Simulation summary

compound, symmetry, system, method, result
GaAlSe₃, Cc, -, WC, average electron effective mass 0.17 m_0
WS₂, -, "two-dimensional crystal, bilayer, one layer rotated by 180°, S directly above S", LDA, ionization energy 5.80 eV